Compound & Case & Functional & Remark & ¹⁷O C_Q [MHz] & EFG tensor asymmetry \\
\hline
amorphous InGaZnO4 of low density (4.75 g/cm³) & O atom (bonded to 4 In; 2.64 Å from the defect) at an O vacancy (charge 0; the missing O was bonded to 3 In; nearest metals In at 1.9 Å, In at 2.1 Å, In at 2.4 Å, Ga at 3.3 Å and Ga at 3.6 Å) & DFT-r2SCAN & such values missed their lab check; a learned potential made the glass & -3.56 & 0.54 \\